[GGA-PBE] TiNbSi2 (space group Immm), (100) surface, 5.4 Å film: density of states within about 0.2 eV of the Fermi level = 0.897 states/eV per atom
[PW91] WRuO4 (space group Cmmm, no. 65), (010) facet, slab thickness = 10.3 Å: density of states within about 0.2 eV of the Fermi level = 0.480 states/eV per atom